Simulation summary

compound, space group, system, theory, frequency of the lowest Γ-point optical mode (negative values denote imaginary frequencies) [cm⁻¹]
La₂Zn₂PSbO₂, "P4mm, No. 99", uniaxial strain ε = -1.5% along [100], PET-OMAD-S (machine-learned potential), 50.63